a-SiO2 (1 OH per 6 Si, Si36O75H6 supercell), reaction Si-OH + HF → Si-F + H2O of one molecule with one Si-OH bond, at one 1.62 Å bond selected for a low transition-state energy, attacked Si coordinated by 4 O, leaving O by 1 H and 1 Si, Si–O–H angle 122° by transition-state theory on r2SCAN+rVV10 (remark: not checked against measurements; the glass is a bond-switching model; may be several orders of magnitude too high; the highest of 2 saddles; counted from a lower form of the glass; no tunnelling or back reaction) → log10 of the rate in s⁻¹, normalized per bond, at the equilibrium gas loading for 1 bar and 25 °C -3.1
post-reaction complex for the gas-phase ligand metathesis RhCl(PF3)2 + Zn(C2H5)2 → Rh(C2H5)(PF3)2 + Zn(C2H5)Cl, spin multiplicity 1 by ωB97X-D3(BJ) → S − S(separated reactants) at 298 K and 1 bar -179.8 J/(mol K), r(Rh–Zn) for the extra bond linking the two reactants 2.47 Å, Mayer bond order of the additional Rh–Zn bond between the two reactants 0.33, net Hirshfeld charge on the first reactant moiety -0.10 e
Al(CH3CH(CH2)CH3)3 adsorbed on Al/Rh-terminated RhAl(110) by rev-vdW-DF2 (remark: this method missed its lab check on binding energies; some starts fell apart, so it may be short-lived) → ΔG_ads (harmonic approximation, 200 °C, 10 Pa) -0.31 eV, ΔG_ads (harmonic approximation, 300 °C, 10 Pa) 0.00 eV, ΔG_ads (harmonic approximation, 400 °C, 10 Pa) 0.31 eV
dissociation step *CNH → *NH + *C on the (0001) facet of Co by RPBE//rev-vdW-DF2 → forward activation barrier from the adsorbed reactant 1.57 eV
gas-phase dissociative electron attachment e⁻ + AlMe(OH) → AlMe + OH⁻ by CCSD(T)//ωB97X-D3(BJ) (remark: not checked against measurements) → thermochemical threshold at 0 K 2.17 eV
a-In-Zn-O (cation ratio In:Zn = 1:3), O atom (bonded to 1 In and 3 Zn; 3.40 Å from the defect) at an O vacancy holding one H (charge -1; as H on metal; the missing O was bonded to 1 In and 3 Zn; nearest metals Zn at 1.5 Å, Zn at 1.7 Å, Zn at 1.8 Å, Zn at 2.6 Å and Zn at 2.9 Å) by HSE06 on r2SCAN geometries (remark: such values missed their lab check; a learned potential made the glass; metals trap two of the electrons, and in HSE06 such forms are almost never as stable as charge +1) → ¹⁷O quadrupolar coupling constant C_Q -2.68 MHz
substitutional P at a top-layer Si site of the Si-terminated Mo3Si(110) surface by RPBE on rescaled rev-vdW-DF2 geometries (remark: the same calculation in rev-vdW-DF2 missed its lab check on pure metals) → ΔE for host + PH3(g) → host with P in place of one Si + 3/2 H2(g) + Si(s) -0.70 eV, solute segregation energy (zero at the corresponding site 3.2 Å deep, negative where this site is more stable) -1.44 eV
aqueous cleavage of the Hf-N bond of Hf(NH2)3-NHHf(NH2)3 (a cluster model of a nitrogen-rich nitride of Hf) by HF2⁻, microsolvated by 3 extra waters, 1 mol/L etchant, metal binds the entering ligand first by ωB97M-V/C-PCM//B3LYP-D4 (remark: this method missed its lab check; the metal has fewer neighbors than in many solids, so may react far more easily than its film; the metal may hold too few waters; ωB97M-V's barriers on metals are below measured ones; forms with a further bridge, which can be much lower, were left out) → free energy of activation ΔG_act (25 °C, max. rise from reactants or any prior minimum) 68.2 kJ mol⁻¹, log10 of the pseudo-first-order Eyring rate constant per bond in s⁻¹ at 25 °C and 1 mol/L etchant 0.8
gas-phase reaction CH3NNH → CH3 + NHN by optB88-vdW//PBE0-D3(BJ) → enthalpy change for the reaction at 298 K 208.3 kJ mol⁻¹
the Σ3 (111)[1-10] symmetric tilt grain boundary in fcc Cu, pulled along its normal at 0 K with the lateral lattice held, 12-site bicrystal 2.5 Å across at its narrowest with boundaries 12 Å apart, 450 eV cutoff, strain counted from the clean bicrystal's length by DFT-r2SCAN → distance between the Cu-Cu neighbours that the load stretches most (at 0% strain) 2.54 Å, largest void radius r_void to the nearest atomic center at ε = 0% 1.7 Å
amorphous SiO2 with 4.1 OH/nm², Mo(CO)6 adsorbed on a full inhibitor layer of (dimethylamino)trimethylsilane (bound by SiMe3(NMe2) + H* → SiC3H9* + C2H7N; 2.8 per nm²), lateral cell area 1.45 nm², under 10 Pa of gas by transition-state theory on rev-vdW-DF2//r2SCAN+rVV10 (remark: not checked against measurements; one patch of a glass that a learned potential made; the slab has a lower form; with estimated vibrations) → common logarithm of the fraction of sites occupied by the intact molecule at equilibrium at 250 °C, disregarding reactions -8.9
gas-phase reaction Ti(CH3)2Cp2 → Ti(CH3)Cp2 + CH3 by a collision-limit estimate on r2SCAN-D4//PBE0-D3(BJ) with Lindemann falloff (remark: not checked against measurements) → log10(k_max / s⁻¹) at 300 °C in 100 Pa N2, with k_max an upper bound on the rate constant 3.7
isolated neutral C–Ar atom pair, lowest state found, head-on (180° c.m. scattering), c.m. energies by scalar-relativistic ωB97M-V (remark: not checked against measurements) → distance of closest approach at 1000 eV 0.3134 Å, distance of closest approach at 3000 eV 0.1839 Å
a-InGaZnO (In:Ga:Zn = 2:1:1), In atom (bonded to 5 O at 2.07 to 2.25 Å), defect-free, melt-quenched sample 4 by r2SCAN with semicore states (remark: such values missed their lab check, which had only other elements; a learned potential made the glass) → C_Q(¹¹⁵In) -150 MHz
amorphous Si3N4 surface with 4.3 NH2 nm⁻² and 4.3 NH nm⁻², reaction [C2F3O2]* + HfCl4 → Cl* + [C2F3O2]HfCl3 at a full inhibitor layer of CF3COOH (bound by CF3COOH + NH2* → C2O2F3* + NH3; 3.4 per nm²), lateral cell area 1.16 nm², under 10 Pa of gas by transition-state theory on ωB97M-V//r2SCAN+rVV10 (remark: not checked against measurements; its edge-sharing tetrahedra may be unusually reactive; one patch of a glass that a learned potential made; the slab has a lower form; with estimated vibrations) → log10(k/s⁻¹) from the adsorbed state at 250 °C -6.9
acid-base equilibrium [Si(C2O4)(OH)3]⁻ + H2O ⇌ H⁺ + [Si(C2O4)(OH)4]²⁻ in water, ligand, in any protonation state: oxalate by ωB97M-V/C-PCM//B3LYP-D4 with no outer waters and a literature proton hydration energy (remark: the same calculation in ωB97M-V/SMD missed its lab check) → acid dissociation exponent at 25 °C 15.9
amorphous InGaZnO4 with 6.9 OH groups/nm², C atom (in C5H8InO3; bonded to H and 2 C) of the adsorbed product of the step O-In(acac)2* + H2O → O-In(OH)(acac)* + Hacac (earlier: In(acac)3 binds at O-H and loses acac as Hacac), at a coverage of 0.86/nm² by r2SCAN+rVV10 (remark: one small patch, and a learned potential made the glass; the surface is metastable, as it has a lower form; the product may have lower forms) → length of the C–H bond 1.08 Å, min. C-C bond distance 1.39 Å, largest bond length d(C–C) 1.40 Å, vertical distance above the highest heavy atom of the adsorbate-free surface 1.1 Å
(001) slab in vacuum with 7 cation layers cleaved from bulk θ-Al2O3 (space group C2/m), 11.8 x 2.9 x 5.6 Å reference cell for hkl, uncovered surfaces by HSE06 on r2SCAN+rVV10 geometries (remark: not checked against measurements; the k-mesh can miss a band edge) → electron affinity (EA) from the bulk conduction band minimum, higher-vacuum-level face 4.41 eV, E_ea relative to the bulk conduction-band edge (face with the lower vacuum energy) 2.60 eV
N on the Se sublattice in 2D Janus MoSSe (2H, free-standing monolayer) by r2SCAN+rVV10 + SOC (remark: such values missed their lab check) → (1+/0) donor level above the valence band -0.15 eV, (1+/0) donor level below the conduction band 1.75 eV, (+1/0) transition level referenced to vacuum -5.96 eV, (0/1−) acceptor level above the valence band 0.78 eV, (0/1−) acceptor level below the conduction band 0.82 eV, (0/-1) transition level referenced to vacuum -5.04 eV
regular Si-O bond near the interface of HfO2/SiO2 on Si(001), 1.7 Å into the amorphous SiO2 from interface 1, the upper (001) face of Si against SiO2, total charge 0, reaction: among the atoms of Si-O + H2O, a step that breaks Hf-O and O-H and forms O-H and Si-O by DFT-r2SCAN (remark: one path at one site in one model; a more direct path may be much lower; only H's modes are counted, with one too many at the saddle; not checked against measurements) → ΔZPE of the forward barrier for H -0.069 eV, ΔE_ZPE‡ (forward, D) -0.049 eV, ZPE correction to the reverse activation energy (H) -0.051 eV, ΔZPE‡_rev (D) -0.036 eV, zero-point vibrational energy (ZPVE) correction to the energy of reaction, with H -0.019 eV, zero-point energy correction to the reaction energy, with deuterium -0.013 eV
wet chemical oxidation of the Ge-Si bond in SiGe (cluster model Ge(SiH3)(OH)2-SiH3) by HO2⁻ in water, 1 M etchant, +4 explicit H2O, multi-step oxidation by ωB97M-V/SMD//B3LYP-D4 (remark: this method missed its lab check) → Gibbs free energy of association of the separated reactants into the reactant complex at 25 °C 8.3 kJ mol⁻¹, Gibbs free energy of the first transition state (Si-O bond formation) relative to the separated reactants at 25 °C 17.0 kJ mol⁻¹, ΔG (separated reactants → intermediate, bond uncleaved, T = 25 °C) 7.5 kJ mol⁻¹, Gibbs energy of the second transition state relative to the separated reactants (Ge-O forms, Ge-Si breaks, O-O breaks and H transfer, 25 °C) 17.3 kJ/mol, Gibbs free energy of the product complex relative to the separated reactants at 25 °C -461.4 kJ mol⁻¹
reaction Ru(C6H6)(chd)* → Ru(chd)* + C6H6* on Ru(10-15), chd: 1,3-cyclohexadiene by optB88-vdW//rev-vdW-DF2 (remark: the same calculation in rev-vdW-DF2 missed its lab check; no saddle, as the path falls straight to the products) → proposed-path barrier height above the adsorbed initial state 0.00 eV, E_max of the proposed path vs. gas-phase reactant -3.79 eV
amorphous In-Ga-Zn oxide (In:Ga:Zn = 1:1:4), O atom (bonded to 1 In, 1 Ga and 1 Zn; to 1 In, 1 Ga and 2 Zn without the defect; 2.60 Å from the defect) at interstitial H (charge -1; as a hydroxyl; nearest metals Zn at 2.2 Å, Zn at 2.4 Å, Zn at 2.4 Å, Ga at 2.6 Å and In at 2.9 Å) by DFT-r2SCAN (remark: not checked against measurements; a learned potential made the glass; it may ionize in a larger cell; metals trap two of the electrons, and in HSE06 such forms are almost never as stable as charge +1; without the cell's charged background, about 0.2 eV higher per unit of positive charge; with the core hole its sign may differ) → initial-state O 1s binding energy relative to the average for oxygen in the defect-free film -0.62 eV, O 1s binding energy shift in the initial-state approximation, relative to the same atom without the defect -0.56 eV
hydrogen interstitial (H_i) in a-In-Ga-Zn-O with In:Ga:Zn = 2:2:1, sample average by DFT-HSE06 (remark: a learned potential made the glass; not checked against measurements; the RPA puts such levels lower in energy) → position of the (+1/-1) defect level below the bottom of the conduction band (energetically most favourable site for each charge, hydride centres only at -1) -0.83 eV